Task: estimate the MS1 result for Ni2TiHf(010) surface in No. 11 (9.9 Å film) (remark: doubtful: it includes the strain energy of another functional's geometry).
Answer: surface energy γ 2.29 J/m2

Q: What does PBEsol+DMFT give for a neutral V(Cu) center in CuRuSrO5 in No. 15 (32-atom cell)?
A: The largest persistent d-electron local moment in the paramagnet is 0.515 μ_B and the largest instantaneous d-shell magnetic moment is 1.772 μ_B.